Simulation summary

formula & space group & method & result \\
\hline
A15 niobium-germanium & - & PET-OMat-S (machine-learned potential) & bulk modulus 161 GPa \\
LiAgF2 & Pmn21 & DFT (PBE) & theoretical band gap 1.25 eV \\